Calculated properties

crystal	symmetry	method	mean electron effective mass [m_e]
θ-Al2O3	C2/m	optB88-vdW	0.39
cubic Al4Sb3P	#215	WC	0.20